Computed values

According to r2SCAN+rVV10, the (120) surface of Bi2O2(TeO3) (space group Aem2) (ending in Te over BiO, from the bulk band edges) has a CBM depth below vacuum of 2.8 eV.
At the r2SCAN+rVV10 level, a tetragonal Zn₂TeSe(001) slab (space group P4̄m2) (terminated by half a plane of Zn, with Te beneath, from the bulk band edges) shows a CBM depth below vacuum of 3.7 eV.
At the DFT-r2SCAN level, the (010) surface of CoSbS (space group Pbca) (ending in Sb over Co, from the bulk band edges) shows a CBM depth below vacuum of 4.6 eV.
At the DFT-HSE06 level, the (110) surface of MnGeO4 (space group Cmmm) (ending in O over Ge, from the bulk band edges) shows a CBM depth below vacuum of 7.1 eV.
At the DFT-r2SCAN level, a CuAu-ordered GaAlN₂(100) slab (AlN-terminated, with GaN beneath, from the bulk band edges) shows a CBM depth below vacuum of 2.7 eV.
According to r2SCAN+U, a (010) slab of monoclinic Sr₂Mn(PO₄)(P₂O₇) (space group P2₁/c) (terminated by Sr (out of SrMnPO₃), with O, O (out of PO₃), O, PO₂ (out of PO₃), MnPO (out of SrMnPO) and 2 O beneath, from the bulk band edges) has a CBM depth below vacuum of 5.1 eV.
According to DFT-r2SCAN, a triclinic silver pyrosulfate(010) slab (space group P1̄) (O-terminated, with O beneath, from the bulk band edges) has a CBM depth below vacuum of 4.3 eV.
At the DFT-HSE06 level, a monoclinic Bi₄V₂O₁₁(111) slab (space group Cm) (terminated by half a plane of O, with Bi and Bi beneath, from the bulk band edges) shows a CBM depth below vacuum of 2.5 eV.
At the DFT-HSE06 level, the (101) surface of Ca2PtRhO6 (space group C2/m) (ending in 2 O over O, from the bulk band edges) shows a CBM depth below vacuum of 5.1 eV.
According to DFT-r2SCAN, a monoclinic Cs₂KRh(CN)₆(010) slab (space group P2₁/c) (N-terminated, with CN and C beneath, from the bulk band edges) has a CBM depth below vacuum of 2.1 eV.
At the DFT-HSE06 level, a chalcopyrite Ga₂AsP(110) slab (Ga₂AsP-terminated, with Ga₂AsP beneath, from the bulk band edges) shows a CBM depth below vacuum of 3.4 eV.
At the DFT-r2SCAN level, the (100) surface of VSbO5 (space group C2/c) (ending in O over O and VSbO, from the bulk band edges) shows a CBM depth below vacuum of 6.3 eV.
At the DFT-r2SCAN level, the (010) surface of BaCr10S16 (space group P-1) (ending in 2 S over BaCr2, from the bulk band edges) shows a CBM depth below vacuum of 4.8 eV.
According to DFT-r2SCAN, a monoclinic Bi₂MgO₄(001) slab (space group C2/m) (O-terminated, with Bi beneath, from the bulk band edges) has a CBM depth below vacuum of 3.0 eV.
At the DFT-HSE06 level, an orthorhombic Dy₃InS₆(110) slab (space group Pnnm) (terminated by S (out of In₂S₄), with S beneath, from the bulk band edges) (remark: 4f levels left out) shows a CBM depth below vacuum of 4.5 eV.
According to DFT-HSE06, an ilmenite-type NiMnO₃(011̄2) slab (space group R3̄) (O-terminated, with O and Ni beneath, from the bulk band edges) has a CBM depth below vacuum of 4.1 eV.
At the DFT-HSE06 level, an orthorhombic CaNb₂O₄(110) slab (space group Pbcm) (terminated by 2 Nb, with 4 O and Ca beneath, from the bulk band edges) shows a CBM depth below vacuum of 1.8 eV.
According to r2SCAN+rVV10, a CuAu-I ordered InGaAs₂(100) slab (InAs-terminated, with GaAs beneath, from the bulk band edges) has a CBM depth below vacuum of 4.6 eV.
According to DFT-r2SCAN, a monoclinic Cu₁₀Hg₃Zn₂Sn₅S₂₀(114̄) slab (space group C2) (Hg₃Zn₂Sn₅S₁₀-terminated, with Cu₁₀S₁₀ beneath, from the bulk band edges) has a CBM depth below vacuum of 5.1 eV.
According to DFT-r2SCAN, the (10-14) surface of YZnPO (space group R-3m) (ending in ZnO over P, from the bulk band edges) has a CBM depth below vacuum of 2.7 eV.
According to DFT-HSE06, a monoclinic BaMnP₂O₇(001) slab (space group P2₁/c) (O-terminated, with Ba beneath, from the bulk band edges) has a CBM depth below vacuum of 0.9 eV.
According to DFT-HSE06, a monoclinic Ba₂MnO₃(010) slab (space group C2/c) (terminated by half a plane of Mn₄O₂, with 2 O beneath, from the bulk band edges) has a CBM depth below vacuum of 0.2 eV.
At the DFT-HSE06 level, a rhombohedral Sr₆YSc(BO₃)₆(101̄1) slab (space group R3̄) (terminated by half a plane of ScO₂, with O beneath, from the bulk band edges) shows a CBM depth below vacuum of 1.2 eV.
At the DFT-HSE06 level, a trigonal barium tetragermanate(101̄0) slab (space group P321) (terminated by 2 O, with BaGe₂O beneath, from the bulk band edges) shows a CBM depth below vacuum of 3.9 eV.
According to DFT-r2SCAN, a tetragonal copper(II) oxide(201) slab (space group P4₂/mmc) (O-terminated, with Cu beneath, from the bulk band edges) has a CBM depth below vacuum of 5.5 eV.
At the DFT-HSE06 level, a rhombohedral tricalcium tungstate(112̄0) slab (space group R3̄) (terminated by half a plane of O, with Ca, CaO₂, 2 O, 2 W, 2 O, CaO₂, Ca, 2 O and 2 Ca beneath, from the bulk band edges) shows a CBM depth below vacuum of 1.8 eV.
At the DFT-r2SCAN level, a monoclinic TiGe₂O₆(110) slab (space group C2/c) (O-terminated, with O and Ti beneath, from the bulk band edges) shows a CBM depth below vacuum of 4.2 eV.
According to DFT-HSE06, the (211) surface of Mg4P6N12Se (space group I-43m) (ending in half a plane of N over N, from the bulk band edges) has a CBM depth below vacuum of 0.8 eV.
According to DFT-HSE06, an olivine-type Mg₂SnSe₄(100) slab (Mg-terminated, with 2 Se beneath, from the bulk band edges) has a CBM depth below vacuum of 4.7 eV.
At the DFT-HSE06 level, a monoclinic K₄Ti₃S₁₄(201̄) slab (space group C2/c) (terminated by half a plane of K₂S₄, with S, Ti, S, S, S, K, S, Ti, S, K, S, S, S, Ti, S, K₂S₄ and S beneath, from the bulk band edges) shows a CBM depth below vacuum of 3.1 eV.
According to DFT-r2SCAN, a hexagonal aluminum phosphite(112̄2) slab (space group P6₃/m) (H-terminated, with 2 O (out of PO₃), Al₂HPO₂ (out of Al₂HP₂O₂), O, P (out of Al₂HP₂O₂), PO (out of PO₃), H and 2 O beneath, from the bulk band edges) has a CBM depth below vacuum of 0.3 eV.
According to DFT-r2SCAN, a rhombohedral Sr₄PtO₆(101̄1) slab (space group R3̄c) (O-terminated, with 2 Sr beneath, from the bulk band edges) has a CBM depth below vacuum of 0.4 eV.